Computed values

Calculations on ErSb (100) covered by hexagonal C (0001) with r2SCAN+rVV10 yield an interfacial work of separation of 0.310 J/m², a smallest cross-interface atomic separation of 3.94 angstrom and a Φ(C) − Φ(ErSb) of 0.283 eV.
With r2SCAN+rVV10, we obtain for AlAs (110) covered by WS2 (0001) an interfacial work of separation of 0.245 J/m², a smallest cross-interface atomic separation of 3.47 angstrom and an interface dipole (ID) of 0.0543 eV.
Calculations on Pnma BiF3(010) on P4/nbm BaAl2Te4(100) with r2SCAN+rVV10 yield an interfacial work of separation of 0.449 J/m², a smallest cross-interface atomic separation of 2.53 angstrom and an interface dipole (ID) of 0.213 eV.
With r2SCAN+rVV10, we obtain for SrMg2Sb2 (0001) covered by MgO2H2 (0001), lattice match 2 an interfacial work of separation of 0.517 J/m², a smallest cross-interface atomic separation of 2.18 angstrom and an interface dipole (ID) of -3.09 eV.
Calculations on WSe2 (0001) covered by Cu2CdSiTe4 (110) with r2SCAN+rVV10 yield an interfacial work of separation of 0.209 J/m², a smallest cross-interface atomic separation of 2.47 angstrom and an interface dipole (ID) of 0.549 eV.
Calculations on WB (001) covered by Mo (100) with r2SCAN+rVV10 yield an interfacial work of separation of 5.60 J/m², a smallest cross-interface atomic separation of 2.36 angstrom and a Φ(Mo) − Φ(WB) of -0.750 eV.
Calculations on InGaSb2 (100) [zincblende (110)] covered by BaF2 (110) with r2SCAN+rVV10 yield an interfacial work of separation of 0.596 J/m², a smallest cross-interface atomic separation of 1.98 angstrom and an interface dipole (ID) of -1.94 eV.
With r2SCAN+rVV10, we obtain for RuSb2 (010) covered by MgTe (10-10) an interfacial work of separation of 0.533 J/m², a smallest cross-interface atomic separation of 2.80 angstrom and an interface dipole (ID) of -0.00368 eV.